First-principles data

Crystal	Space group	System	Functional	Remark	Result
monoclinic HfO2	P21/c	Ti on Hf's site next to interstitial Li, charge +1, atom: Li with 5 O at 1.84 to 2.13 Å, 1 Ti at 2.37 Å and 2 Hf at 2.65 to 2.84 Å, part of the defect	PBEsol ΔSCF on r2SCAN geometries	such values missed their lab check, which had only other elements	Li 1s core-level binding energy shift relative to substitutional Li on the Hf site in charge state -3 0.84 eV
wurtzite GaN	P63mc	Li on Ga's site next to P on N's site, charge -2, atom: Li with 3 N at 2.00 Å and 1 P at 2.23 Å, part of the defect	PBEsol ΔSCF on r2SCAN geometries	such values missed their lab check, which had only other elements	Li 1s core-level binding energy shift relative to substitutional Li on the Ga site in charge state -2 -0.01 eV
monoclinic Ga2O3	-	defect pair of S replacing O and Li in an interstitial position, charge +1, on the O site with 3 Ga at 1.84 to 1.94 Å, atom: Li with 4 O at 1.77 to 2.18 Å and 3 Ga at 2.29 to 2.61 Å, part of the defect	HSE06 ΔSCF on r2SCAN geometries	such values missed their lab check, which had only other elements	Li 1s core-level binding energy shift relative to substitutional Li on the Ga site in charge state -2 2.17 eV